Simulation summary

When the Mg_Hf-H_i associate in polar orthorhombic HfO2 (Pca21, No. 29) (charge 0, spin 1/2, about C1 symmetry, nucleus: O with 1 Mg at 2.10 Å and 2 Hf at 2.24 to 2.27 Å, with the most spin) is calculated with r²SCAN on HSE06 geometries (remark: this charge is never the stable one; the electron may be partly the host's own; in a test radical the isotropic part was over 25% off the all-electron value), the isotropic ¹⁷O HFCC is -93.2 MHz and the ¹⁷O anisotropic HFCC A_aniso (A∥ = A_iso + 2A_aniso) is -116 MHz. When vanadium substituting for B in zincblende BP (F-43m, No. 216) (using elemental reference phases for the atomic chemical potentials) is calculated with r²SCAN with HSE06 band edges (remark: not checked against measurements), the defect formation energy at mid-gap is 3.35 eV and the most stable charge state with the Fermi level at midgap is 0.00 e. We ran rev-vdW-DF2 on an ordered monolayer of C6H6O (R-OH → RO* + ½ H2, R = phenyl) on pristine (111) facet of Au (3.92 molecules/nm², 2 per cell) (remark: this kind of calculation missed its lab check; such tilts were far too large; without the herringbone reconstruction) and found that its mean chain tilt from the substrate normal is 50 °. We ran r²SCAN ΔSCF on r²SCAN+rVV10 geometries on a surface Ge atom (bonded to 3 Ge, and to Al of the adsorbate; 0.3 Å below the adsorbate-free surface's top heavy atom; one of 2 alike) beside the adsorbed product of the step AlMe2* → AlMe* + Me* (earlier: AlMe3 monomer dissociates at its bond to Me) on bare Ge(100) slab with p(2×2) dimer buckling (areal coverage of 0.78 per square nanometer) (remark: its lab check passed, but had no case like this; a 3p hole stands in for the 3d one; the product may have lower forms) and found that its E_B(Ge 3d5/2) (adsorbate-free surface E_vac = 0, calibrated to one experimental line) is 33.47 eV, its Ge 3d5/2 chemical shift referenced to the substrate's own Ge 3d5/2 line is -0.33 eV, its initial-state contribution to the Ge 3d5/2 core-level shift relative to the substrate peak is -0.33 eV and its final-state contribution to the Ge 3d5/2 core-level shift relative to the substrate peak is 0.00 eV. We ran r²SCAN ΔSCF on the nearest metal to an H on metal at an O vacancy holding one H (charge -1; with two electrons trapped on metals) in amorphous 2:1:3 indium-gallium-zinc oxide (remark: not checked against measurements; a learned potential made the glass; without the cell's charged background, about 0.2 eV higher per unit of positive charge; most sites may ionize in a larger cell; some sites aren't minima in HSE06; some sites include a lasting rearrangement of the glass; most sites are probably less stable than at charge +1) and found that its site-averaged Ga 2p CLS (4 Ga sites, site BE minus mean Ga BE in the defect-free film) is -0.04 eV, its minimum Ga 2p core-level shift (CLS) across 4 Ga sites, referenced to the mean Ga binding energy in the defect-free film is -0.22 eV, its Ga 2p binding energy minus its mean over Ga atoms in the defect-free film, highest of 4 sites where the atom in question is Ga is 0.14 eV, its site-averaged In 3d CLS (8 In sites, site BE minus mean In BE in the defect-free film) is -0.15 eV, its minimum In 3d core-level shift (CLS) across 8 In sites, referenced to the mean In binding energy in the defect-free film is -0.91 eV and its In 3d binding energy minus its mean over In atoms in the defect-free film, highest of 8 sites where the atom in question is In is 0.40 eV. When an O atom (neighbours Zn at 2.12 Å (which has 4 O), In at 2.15 Å (5 O), In at 2.15 Å (6 O), In at 2.18 Å (5 O)) in amorphous 10:1:1 indium-gallium-zinc oxide (no defects, quench #7, broadening = 1 eV, energy calibrated to expt. ZnO peak) is calculated with r²SCAN with a full core hole (remark: such values missed their lab check; a learned potential made the glass), the O K-edge XANES onset energy at σ = 0.25 Mb is 531.66 eV, the intensity-weighted mean energy of the O K-edge absorption (528–548 eV) is 538.28 eV, the photon energy of the 1st of 3 absorption maxima at the oxygen K edge is 533.3 eV, the photon energy of O K-edge absorption peak 2 of 3 is 538.0 eV and the hν at O K-edge XAS peak 3 of 3 is 546.4 eV. When the aqueous complexation reaction [Ir(H2O)6]³⁺ + C3H3N2⁻ = [Ir(C3H4N2)(OH)(H2O)4]²⁺ + H2O (ligand, in any protonation state: imidazole) is calculated with ωB97M-V/SMD//B3LYP-D4 with 12 explicit outer waters plus a DLPNO-CCSD(T) correction found without them (remark: the same calculation in ωB97M-V/SMD missed its lab check; the method's mean absolute error on like measurements is 2.3 log units), the log10 of the association constant at 25 °C is 26.7. We ran PBEsol on r²SCAN geometries on vacancy-assisted Cu migration in NiSi2 (Fm-3m, No. 225) (substitutional on the Si site, paired with a Si vacancy, chemical potentials limited by the elemental phases or spontaneous vacancy formation, competing compounds neglected) (remark: the same calculation in r2SCAN missed its lab check; diffusion in real samples may be far faster) and found that its Q with thermal equilibrium vacancies (Ni-rich limit) is 1.78 eV and its Q with thermal equilibrium vacancies (Si-rich limit) is 2.46 eV. We ran DFT-r2SCAN on O on N's site next to interstitial H in wurtzite AlN (P63mc) (net spin 1 μB at charge +1 and 0 μB at charge 0) (remark: one charge is never the lowest (negative U); such values missed their lab check) and found that its reorganization energy in charge state +1, from the optimized geometry of charge state 0 is 1.05 eV, its dimensionless Huang–Rhys coupling constant S for the defect relaxing in charge state +1 from its charge 0 geometry is 16, its effective harmonic phonon energy of the q = +1 potential energy curve in the +1/0 configuration coordinate diagram is 59 meV, its reorganization energy in charge state 0, from the optimized geometry of charge state +1 is 1.45 eV, its dimensionless Huang–Rhys coupling constant S for the defect relaxing in charge state 0 from its charge +1 geometry is 19 and its effective harmonic phonon energy of the q = 0 potential energy curve in the +1/0 configuration coordinate diagram is 72 meV. We ran RPBE on rescaled rev-vdW-DF2 geometries on Sc in place of one Ru atom in the top plane of the Ru(10-10) surface (remark: the same calculation in rev-vdW-DF2 missed its lab check on pure metals) and found that its substitutional formation energy E_form (Sc supplied by solid scandium, Ru removed to solid ruthenium) is -1.75 eV and its energy of segregation from the corresponding site 4.6 Å deep to this site (negative if favorable) is -1.52 eV. We ran r²SCAN+rVV10 on a parallel bilayer of GaSe-type AlTe in AbbA BccB stacking (stacking notation starts at the bottom, capitals mark anions) (remark: not checked against measurements) and found that its calculated energy gap is 1.65 eV. When the reaction CH3CH2I* → C2H5* + I* on Ir(111) precovered with 7.8 CO per nm² (1.03 nm² cell) is calculated with RPBE//rev-vdW-DF2 (remark: not checked against measurements; the layer rearranges into a higher form than its reference, and a lower one may exist), the reaction energy with each species adsorbed separately is 0.01 eV.